Within RPBE on rescaled rev-vdW-DF2 geometries, the Ir_Cu defect 3.5 Å beneath the Al-terminated (001) surface of θ-CuAl₂ (remark: the same calculation in rev-vdW-DF2 missed its lab check on pure metals) is found to have an Ir_Cu defect formation energy with chemical potentials from solid Ir and solid Cu of -1.78 eV.
substitutional aluminum on an tungsten site in a-WSi₂ (mean across local environments, one per site) was studied in r2SCAN (remark: not checked against measurements; a learned potential made the glass), where its substitution energy relative to bulk Al and bulk W equals 1.08 eV.
Cl in place of one Si atom 2.7 Å below the Si-terminated IrSi(011) surface (axes b < a < c) was studied in r²SCAN+rVV10 on rescaled rev-vdW-DF2 geometries (remark: the same calculation in rev-vdW-DF2 missed its lab check on pure metals; a whole plane shifted sideways, so it may depend on the slab's size), where its substitution energy ΔE_sub (Cl source: HCl gas minus 0.5 H₂, Si sink: solid Si) equals 5.00 eV.
substitutional silicon on an tantalum site in a-Cu₅₀Ta₅₀ (mean across local environments, one per site) was studied in RPBE on r²SCAN geometries (remark: not checked against measurements; a learned potential made the glass; only 2 sites gave a value), where its substitution energy relative to bulk Si and bulk Ta equals -0.54 eV.